{"compound": "PtCoNi", "space_group": "P3m1", "method": "HSE06", "calculated electronic band gap [eV]": 0.00}
{"compound": "Cu6Ge", "space_group": "R-3m", "system": "on the lattice of Cu6Sn", "method": "r2SCAN", "calculated electronic band gap [eV]": 0.00}
{"compound": "TiNiSi-type MnCoSi", "method": "MS1", "calculated electronic band gap [eV]": 0.00}
{"compound": "CuMn2InS4", "space_group": "I-42m", "method": "PBEsol+DMFT", "calculated electronic band gap [eV]": 1.44}
{"compound": "GaAl5As6", "space_group": "Pmm2", "system": "at 1 GPa", "method": "HSE06", "calculated electronic band gap [eV]": 2.07}
{"compound": "C2Cl4N3P", "space_group": "Cmcm", "system": "at 8 GPa", "method": "evGW0@PBEsol", "calculated electronic band gap [eV]": 5.35}
{"compound": "TaRuFeIn", "space_group": "F-43m", "method": "LAK", "calculated electronic band gap [eV]": 0.44}
{"compound": "NaHf2N3", "space_group": "P-3m1", "method": "HSE06", "calculated electronic band gap [eV]": 3.02}